Calculated properties

Si2H6 adsorbed on Mo(321) with an F precoverage of 10.8 nm⁻², 1.11 nm² surface supercell by r2SCAN+rVV10//rev-vdW-DF2 (remark: a rough estimate, and no saddle; the path's top lies elsewhere) → energy cost of forcing the molecule through the layer, with respect to the gas 0.20 eV
IGZO, recoiling O atom, layered Ga/Zn-ordered structure (b < a < c), PKA bonded to 2 Ga and 2 Zn, 182-atom supercell, 0 K, recoil about 3° off a bond axis, directed away from that neighbour, 62° from aiming at any bonded neighbour, 102° from the c axis, passing 1.0 Å from the O atom 4.2 Å ahead by r2SCAN molecular dynamics (remark: this method missed its lab check in oxides; may be off, as a trajectory didn't conserve energy well; may depend on the k-points and the cell's size; from the kinematics of one head-on collision with a free atom) → kinematic threshold energy Eth of incident Xe ions for any lasting lattice damage 38.7 eV, electron beam energy threshold for any lasting displacement damage 99.7 keV
monoclinic ZrO2 (P21/c), Nb on Zr's site next to interstitial H, charge 0, atom: Nb with 1 H at 1.71 Å and 7 O at 1.96 to 2.31 Å, part of the defect by r2SCAN ΔSCF (remark: such values missed their lab check, which had only other elements) → Nb 3d core-level shift with respect to Nb_Zr in the +1 charge state -1.15 eV, initial-state term of ΔEB(Nb 3d) (reference: Nb on the Zr site, defect charge +1) -1.06 eV, core-hole screening contribution to the Nb 3d binding-energy shift with respect to substitutional Nb_Zr with charge +1 -0.09 eV
SiHCH3* dissociation into CH3* + SiH* on the silicon-terminated (210) surface of HfSi (b < c < a setting) by harmonic transition-state theory on rev-vdW-DF2 (remark: this method missed its lab check on barriers) → log10 k_fwd (s⁻¹) at 200 °C 1.9, log10 k_fwd (s⁻¹) at 300 °C 3.9, log10 k_fwd (s⁻¹) at 400 °C 5.3, log10 kb (s⁻¹ per site, unit coverages) at 300 °C 11.2